r2SCAN run on tetragonal strontium palladium silicide SrPdSi3 [#107], substitutional tin on the silicon site (Sn_Si) (5-fold site), 1 out of 27 finished: near-Fermi-level density of states (DOS, window half-width ≈ 0.4 eV) = 0.317 states/eV per atom
PET-OMat-S (machine-learned potential) run on 3R beta-CuCNS [R3m], Ni substituting for Cu, 1 in 8 finished: substitution energy E_sub = 0.56 eV
HISS run on Mg9Zr3Zn2Cu22 [P31m], middle pair (remark: doubtful: it includes the strain energy of another functional's geometry) finished: energy of the pair relative to the two isolated defects = -0.106 eV
HSE06 run on orthorhombic intermetallic Au2In [#36] finished: near-Fermi-level density of states (DOS, window half-width ≈ 0.4 eV) = 0.242 states/eV per atom
r2SCAN run on monoclinic PbGeP2O8 [#15], neutral phosphorus antisite on the germanium site (P_Ge), 48-site supercell, all Δμ = 0 relative to the elemental phases finished: E_form = 3.06 eV
PBEsol run on LiCl [F-43m], (110) surface, 3.8 Å film finished: calculated bandgap energy = 6.04 eV; vs experimental value: bulk LiCl (Fm-3m): band gap = 9.33 eV
PBEsol run on monoclinic Zr6C5O [#12], substitutional boron on the carbon site (B_C) (site 1 of 3), 1 out of 20 finished: substitution energy E_sub = 1.01 eV
SCAN+rVV10 run on monoclinic MnPtSe3S [#6] (remark: doubtful: the cell isn't fully relaxed) finished: E_form = -0.58 eV atom⁻¹